| formula | space group | system | theory | remark | result |
|---|---|---|---|---|---|
| baddeleyite (zirconia) | - | Ga-vacancy pair (GaZr–VO), O site (3 × Zr, 2.05–2.16 Å), q = +1 | r2SCAN | such values missed their lab check | initial-state chemical shift of the oxygen 1s binding energy, referenced to the perfect lattice, for the atom with the higher value of 2 distinct kinds lying 3.1 Å from the centre of the defect 0.24 eV; ΔEB(O 1s) w.r.t. perfect bulk (initial-state approx., 1 atom, 3.2 Å from defect center) 0.20 eV; oxygen 1s initial-state core-level shift (CLS) in binding energy with respect to the pristine crystal, for the one atom with the lower value among 2 inequivalent types 3.6 Å from the center of the defect 0.33 eV; initial-state chemical shift of the oxygen 1s binding energy, referenced to the perfect lattice, for the atom with the higher value of 2 distinct kinds lying 3.6 Å from the centre of the defect 0.42 eV; ΔEB(O 1s) w.r.t. perfect bulk (initial-state approx., 1 atom, 3.8 Å from defect center) 0.16 eV; ΔEB(O 1s) w.r.t. perfect bulk (initial-state approx., 1 atom, 3.9 Å from defect center) 0.25 eV |
| IGZO | P2/m | Ga-Mg pair (GaZn–MgZn), row-ordered Ga/Zn, charge state +1 | r2SCAN | such values missed their lab check | ΔEB(O 1s) w.r.t. perfect bulk (initial-state approx., 1 atom, 1.0 Å from defect center) 0.44 eV; oxygen 1s initial-state core-level shift (CLS) in binding energy with respect to the pristine crystal, for the one atom with the lower value among 2 inequivalent types 2.5 Å from the center of the defect 0.59 eV; initial-state chemical shift of the oxygen 1s binding energy, referenced to the perfect lattice, for the atom with the higher value of 2 distinct kinds lying 2.5 Å from the centre of the defect 0.77 eV; initial-state O 1s core-level shift (CLS) in binding energy vs. pristine bulk, mean over 2 atoms 2.6 Å from the defect centre 0.03 eV; ΔEB(O 1s) w.r.t. perfect bulk (initial-state approx., 1 atom, 2.7 Å from defect center) 0.48 eV; ΔEB(O 1s) w.r.t. perfect bulk (initial-state approx., 1 atom, 2.8 Å from defect center) 0.80 eV |
| sapphire (alumina) | - | F-H pair (F(O)–H(i)), q = 0 | r2SCAN | such values missed their lab check | ΔEB(O 1s) w.r.t. perfect bulk (initial-state approx., 1 atom, 2.5 Å from defect center) 0.34 eV; initial-state O 1s BE shift vs. pristine bulk (2-atom average, 2.6 Å from defect center, 3rd highest value of 3 site types there) 0.09 eV; oxygen 1s initial-state chemical shift in binding energy, referenced to the perfect lattice, for the atom with the 2nd highest value among 3 distinct kinds lying 2.6 Å from the centre of the defect 0.25 eV; initial-state O 1s ΔBE referenced to the defect-free host (1 atom, distance to defect center 2.6 Å, algebraic maximum over 3 nonequivalent sites at that distance) 0.34 eV; ΔEB(O 1s) w.r.t. perfect bulk (initial-state approx., 1 atom, 2.7 Å from defect center) -0.30 eV; ΔEB(O 1s) w.r.t. perfect bulk (initial-state approx., 1 atom, 2.8 Å from defect center) -0.12 eV |
| low quartz (silica) | - | interstitial K atom (K(i)), q = +1 | r2SCAN | such values missed their lab check | initial-state O 1s core-level shift (CLS) in binding energy vs. pristine bulk, mean over 2 atoms 2.4 Å from the defect centre 1.17 eV; initial-state O 1s core-level shift (CLS) in binding energy vs. pristine bulk, mean over 2 atoms 2.6 Å from the defect centre 1.23 eV; initial-state O 1s core-level shift (CLS) in binding energy vs. pristine bulk, mean over 2 atoms 2.7 Å from the defect centre 1.15 eV; initial-state O 1s core-level shift (CLS) in binding energy vs. pristine bulk, mean over 2 atoms 3.1 Å from the defect centre 0.99 eV; ΔEB(O 1s) w.r.t. perfect bulk (initial-state approx., 1 atom, 3.4 Å from defect center) 0.85 eV |
| HZO | Pc | F-Mg pair (FO–MgHf), polar orthorhombic phase, alternating Hf/Zr (001) layers, charge state -1, O site coordinated by 2 Hf (2.04–2.13 Å) and 1 Zr (2.17 Å) | r2SCAN | such values missed their lab check | ΔEB(O 1s) w.r.t. perfect bulk (initial-state approx., 1 atom, 2.2 Å from defect center) -0.50 eV; ΔEB(O 1s) w.r.t. perfect bulk (initial-state approx., 1 atom, 2.4 Å from defect center) -0.52 eV; initial-state O 1s core-level shift (CLS) in binding energy vs. pristine bulk, mean over 2 atoms 2.5 Å from the defect centre -0.54 eV; ΔEB(O 1s) w.r.t. perfect bulk (initial-state approx., 1 atom, 2.8 Å from defect center) -0.65 eV; ΔEB(O 1s) w.r.t. perfect bulk (initial-state approx., 1 atom, 2.9 Å from defect center) -0.12 eV; initial-state ΔBE(O 1s) w.r.t. perfect crystal (one atom at r = 3.2 Å from defect center, 3rd highest value of 3 site types at this r) -0.49 eV |
| baddeleyite-type hafnium oxide | - | C-H pair (C(O)–H(i)), O site (3 × Hf, 2.04–2.14 Å), q = +1 | r2SCAN | such values missed their lab check | ΔEB(O 1s) w.r.t. perfect bulk (initial-state approx., 1 atom, 3.1 Å from defect center) 0.17 eV; ΔEB(O 1s) w.r.t. perfect bulk (initial-state approx., 1 atom, 3.3 Å from defect center) 0.21 eV; ΔEB(O 1s) w.r.t. perfect bulk (initial-state approx., 1 atom, 4.2 Å from defect center) 0.36 eV; ΔEB(O 1s) w.r.t. perfect bulk (initial-state approx., 1 atom, 4.7 Å from defect center) 0.40 eV; ΔEB(O 1s) w.r.t. perfect bulk (initial-state approx., 1 atom, 5.0 Å from defect center) 0.33 eV |
| c-indium oxide | - | P substituting for O (PO), q = +1 | r2SCAN | such values missed their lab check | ΔEB(O 1s) w.r.t. perfect bulk (initial-state approx., 1 atom, 1.7 Å from defect center) 1.40 eV; initial-state O 1s core-level shift (CLS) in binding energy vs. pristine bulk, mean over 2 atoms 3.0 Å from the defect centre 0.12 eV; ΔEB(O 1s) w.r.t. perfect bulk (initial-state approx., 1 atom, 3.1 Å from defect center) 0.11 eV; oxygen 1s initial-state core-level shift (CLS) in binding energy with respect to the pristine crystal, for the one atom with the lower value among 2 inequivalent types 3.4 Å from the center of the defect 0.57 eV; initial-state chemical shift of the oxygen 1s binding energy, referenced to the perfect lattice, for the atom with the higher value of 2 distinct kinds lying 3.4 Å from the centre of the defect 0.68 eV; initial-state O 1s core-level shift (CLS) in binding energy vs. pristine bulk, mean over 2 atoms 3.5 Å from the defect centre 0.36 eV |